First-principles data

CoNiCu (space group P4mm), (110) surface, 6.9 Å film
functional: DFT-LDA
remark: doubtful: it includes the strain energy of another functional's geometry
specific surface energy: 2.7 J m⁻²

Cu1 Fe2 Hf3 (space group P4/mmm, no. 123), Cu_Fe^{0}, 24-atom cell
functional: r2SCAN meta-GGA
spin polarisation near the Fermi level: 0.12 %
largest local magnetic moment (spin contribution): 1.261 μB

Al3 Ir2 Ni1 Ti3 (space group P-62m, no. 189)
functional: r²SCAN+SOC
density of states N(E) averaged over approximately EF ± 0.4 eV: 0.378 states/eV per atom

ordered HfPtS1.5Se2.5 (space group P3m1, no. 156), v_Pt^{0} (next to 6 Se), 48-atom cell
functional: r²SCAN0
calculated widest DOS gap near the Fermi level EF: 1.372 eV
calculated occupied-unoccupied gap: 1.372 eV